{"formula": "GaAl2As2Sb", "sg": "Cm", "xc": "GW (G0W0 from HSE06)", "computed band gap [eV]": 1.85}
{"formula": "LaYAg2", "sg": "Amm2", "xc": "GAM", "remark": "doubtful: it relaxed to a cell whose proportions differ from the given one's by over 8%", "density of states within about 0.2 eV of the Fermi level [states/eV per atom]": 1.318, "mean Fermi velocity [10⁵ m/s]": 1.856}